DFT results

Within LDA, orthorhombic IrTiSi [Pnma, orthorhombic] is found to have an electronic density of states near the Fermi level (within about 0.4 eV) of 0.657 states/eV per atom.
Within PBEsol, cubic Fe3LaO4 [Pm-3n, cubic] is found to have an electronic density of states near the Fermi level (within about 0.4 eV) of 0.856 states/eV per atom, a spin polarization near E_F of -49.16 % and a highest spin moment of any atom of 2.238 Bohr magnetons.
trigonal Ga8Mn3Hf [P3m1, trigonal] was studied in WC, where its electronic density of states near the Fermi level (within about 0.4 eV) equals 0.490 states/eV per atom, its spin polarization near E_F equals -8.36 % and its highest spin moment of any atom equals 3.639 Bohr magnetons.
Within r²SCAN, LaCrO4 [I41/a] (spins ferromagnetic) is found to have an electronic density of states near the Fermi level (within about 0.4 eV) of 0.289 states/eV per atom, a spin polarization near E_F of 99.98 % and a highest spin moment of any atom of 0.979 Bohr magnetons.
rhombohedral V2ZnO4 [R3m, rhombohedral] (ISPIN = 1) was studied in MS1, where its electronic density of states near the Fermi level (within about 0.4 eV) equals 0.446 states/eV per atom.
Within r²SCAN, rhombohedral NbY6Se12 [R-3, rhombohedral] is found to have an electronic density of states near the Fermi level (within about 0.4 eV) of 0.492 states/eV per atom.
Within PBEsol, orthorhombic Cu3Ti [Pmmn, orthorhombic] is found to have an electronic density of states near the Fermi level (within about 0.4 eV) of 0.593 states/eV per atom.
Within r²SCAN+SOC, monoclinic Ga2ScY3Se6 [Cm, monoclinic] is found to have an electronic density of states near the Fermi level (within about 0.4 eV) of 0.466 states/eV per atom.
Within PBEsol, Zr8Cu4Zn3Hg [Immm] (on the lattice of Zr8Au4Zn3Hg) is found to have an electronic density of states near the Fermi level (within about 0.4 eV) of 1.007 states/eV per atom.
trigonal NbHf4S8Te2 [P3m1, trigonal] ([11-20] axis strained uniaxially by +1%) was studied in rVV10, where its electronic density of states near the Fermi level (within about 0.4 eV) equals 0.321 states/eV per atom, its strain energy per atom equals 0.817 meV/atom and its uniaxial stress σ (positive in tension) equals 1.052 GPa.
Within r²SCAN, HfCoGe [Pnma] is found to have an electronic density of states near the Fermi level (within about 0.4 eV) of 0.654 states/eV per atom.
orthorhombic Sn2Si4C5Ge [Pmm2, orthorhombic] (at 10 GPa) was studied in r²SCAN+SOC, where its electronic density of states near the Fermi level (within about 0.4 eV) equals 0.077 states/eV per atom.